DFT results

Calculations on an ordered monolayer of the thiol C4H10S (R-SH → RS* + ½ H2, R = butyl) on clean aluminum (111) surface (grafting density 4.15 molecules/nm², 2 per simulation cell) with BEEF-vdW on rev-vdW-DF2 geometries (remark: not checked against measurements) yield a bare-surface work function Φ_0 of 4.27 eV.

Calculations on an ordered monolayer of the amine C8H19N (R-NH2 → RNH2*, R = octyl) on clean tantalum (110) surface (grafting density 4.35 molecules/nm², 1 per simulation cell) with optB88-vdW on rev-vdW-DF2 geometries (remark: not checked against measurements; noisy by about 0.05 eV) yield a bare-surface work function Φ_0 of 4.99 eV.

Calculations on an ordered monolayer of the carboxylic acid C13H23F3O2 (R-COOH → RCOO* + ½ H2, R = 12,12,12-trifluorododecyl) on clean iridium (111) surface (grafting density 3.93 molecules/nm², 1 per simulation cell) with optB88-vdW on rev-vdW-DF2 geometries (remark: not checked against measurements; noisy by about 0.05 eV) yield a bare-surface work function Φ_0 of 5.76 eV.

Calculations on an ordered monolayer of the alcohol C18H38O (R-OH → RO* + ½ H2, R = octadecyl) on pristine (110) face of RuAl (grafting density 5.32 molecules/nm², 2 per simulation cell) with optB88-vdW on rev-vdW-DF2 geometries (remark: not checked against measurements; r2SCAN+rVV10's magnetism here may be an artefact; noisy by about 0.05 eV) yield a bare-surface work function Φ_0 of 4.91 eV.

Calculations on an ordered monolayer of the phosphonic acid C8H19O3P (R-PO(OH)2 → RPO3H* + H*, R = octyl, H* on a surface anion) on bare RuO2(110) (3.4 molecules per nm², 2 per cell) with r2SCAN+rVV10 on rev-vdW-DF2 geometries (remark: not checked against measurements; r2SCAN+rVV10's magnetism here may be an artefact) yield a bare-surface work function Φ_0 of 5.61 eV.